compound	symmetry	method	average DOS within approximately ±0.4 eV of the Fermi level [states/eV per atom]	modulus of rigidity (Hill average) [GPa]	Young's modulus E in the Hill approximation [GPa]	c11 [GPa]	c12 [GPa]	c13 [GPa]
Mo4Co3	P6/mmm	GAM	1.221	132.1	338.0	435.9	212.8	110.6